formula  space group  case  method  remark  result
Nb2TiC3  Immm  -  r²SCAN+SOC  -  formation energy per atom -0.8 eV/atom
In2CuAgS4  I-4  at 4 GPa  HSE06  -  atomic volume 22 Å^3/atom
Ag2MgCa  C2/m  -  HSE06  -  atomic volume 24 Å^3/atom
ordered Hf0.25Zr0.75  Pmm2  -  PET-OMAD-S (machine-learned potential)  -  bulk elastic modulus 91 GPa
Cu2O3  Fdd2  on the lattice of Ag2O3  r²SCAN+D4  -  calculated minimum direct band gap 0.203 eV
WC-type ZrTe  -  -  HSE06  -  electronic density of states near the Fermi level (within about 0.2 eV) 0.096 states/eV per atom
Al2InAs3  Imm2  -3.6% (001) biaxial strain  r2SCAN  without LO-TO splitting  highest-frequency Γ mode without LO–TO splitting 378 cm^-1
Li3NbS3Te  R3m  +2% biaxial strain in the (0001) plane  r2SCAN  -  elastic strain energy 1.198 meV atom⁻¹; mean in-plane normal stress in the tension-positive convention 0.323 GPa
GaAl6Sb3As4  C2/m  -  HSE06  -  atomic volume 20 Å^3/atom
MgSrBaTe3  Cmcm  at the lattice parameters of BaCaMgTe3  r2SCAN  without LO-TO splitting  highest-frequency Γ mode without LO–TO splitting 277 cm^-1
Ni3C  R-3c  (0001)-plane biaxial strain: +2.4%, cell clamped out of plane  r2SCAN  without LO-TO splitting  highest-frequency Γ mode without LO–TO splitting 658 cm^-1
VZnAg2Te4  I-4  -  r2SCAN  -  atomic volume 30 Å^3/atom
LaSbO4  I41/a  -  r²SCAN+D3(BJ)  doubtful  harmonic average of the effective mass of holes over crystal directions 4.027 m₀
Zn2TaMg  Fm-3m  -  MACE-MPA-0 (machine-learned potential)  -  Hill-averaged shear modulus G_H 43.19 GPa; aggregate Young's modulus Y (VRH) 111.6 GPa; elastic stiffness coefficient c11 108.4 GPa; elastic stiffness coefficient c12 80.22 GPa; elastic stiffness coefficient c44 87.35 GPa; VRH Poisson's ratio 0.292
NiPtFe4  Cmmm  -  r2SCAN  -  atomic volume 12 Å^3/atom
PbCsI3  R-3c  -  r2SCAN  without LO-TO splitting  highest-frequency Γ mode without LO–TO splitting 116 cm^-1